Calculated properties

| compound | space group | theory | lowest zone-center optical phonon frequency (negative if imaginary) [cm-1] |
|---|---|---|---|
| HfZrCo2Pd2Zn2 | P-4m2 | SevenNet-l3i5 (machine-learned potential) | -38.40 |